formula; symmetry; lab value; functional; remark; result
rhombohedral Cs₂Hg₃NiO₆; R3̄; -; r2SCAN+U; -; "volumetric mass density 7.28 g/cm³; energy above the convex hull of competing phases 66 meV atom⁻¹"
orthorhombic CuCl₂; Pnma; CuCl2 (C2/m): formation enthalpy = -220.1 kJ/mol (298 K); r2SCAN+rVV10; -; ΔH_f -0.8 eV per atom
orthorhombic BeGeAs₂; Pmc2₁; -; an optimally tuned hybrid with spin-orbit coupling; -; theoretical bandgap energy 0.6 eV
tetragonal Re₂SiP₂; P4̄c2; -; hybrid DFT (HSE06); -; theoretical bandgap energy 1.0 eV
orthorhombic HfGeO₄; Cmcm; -; r2SCANh; without LO-TO splitting; top zone-centre optical mode 895 cm⁻¹
CdZnAs4; Pc; -; r2SCAN+rVV10; -; bulk modulus 57 GPa
rhombohedral Hg₂Ta₃Se₆; R3m; -; r2SCAN+rVV10; the magnetic order is undecided; "site magnetic moment (max.) 0.39 μ_B; μ_0M_s 0.10 T; modulus of the electron spin polarization P(E_F) 32 %; energy change from FM to the most stable non-FM ordering 2 meV per magnetic atom"
orthorhombic OF₂(031) surface; Aea2; -; r2SCAN+rVV10; -; surface energy γ 0.1 J m⁻²